According to RPBE//rev-vdW-DF2, SiH2OC(CH3)(CHC(CH3)(O))* → acac* + SiH2* on Mo(111) (acac: acetylacetonate) (remark: not checked against measurements) has a ΔE_r (each adsorbed species calculated separately) of -0.46 eV.
At the RPBE//rev-vdW-DF2 level, the reaction Ru(Cp)* + O* → Ru* + cyclo[CH(O)CHCHCHCH]* on Ru(10-15) (remark: this method puts whole depositions too far uphill) shows a ΔE_r (each adsorbed species calculated separately) of 1.80 eV.
At the HSE06-D3(BJ)//r2SCAN+rVV10 level, the etch step Br2(g) → Br (near the surface, with no covalent bond to it) + Br (on its neighbour Si), with none of the surface's bonds parted, where Br isn't free, but shares its unpaired electron with Br, 2.9 Å away (the first reaction of Br2 near the Si-Si back bond of (*Si)2(*SiBr)SiBr) on Si(100)-(2×1), with one Br on each dimer atom (1.18 nm² cell) (remark: not checked against measurements; a structure isn't fully relaxed) shows a ΔE_rxn (separated reactants → product) of 1.36 eV.
According to ωB97M-V//r2SCAN+rVV10 with a CCSD(T) cluster correction, the reaction O-H* + O-BCl2* → (O)2BCl* + HCl (later ligand exchange; following O-H* + BCl3 → O-BCl2* + HCl; the grafted B is bonded to one O and one OH of the surface) on amorphous SiO2 with a surface OH concentration of 4.1 per nm² (1.45 nm² cell) (remark: not checked against measurements; one patch of a glass that a learned potential made) has a reaction energy ΔE_r to the isolated products of -0.13 eV, an energy of reaction to the adsorbed products (desorption not included) of -0.36 eV and a ΔE_des of the gaseous product of 0.23 eV.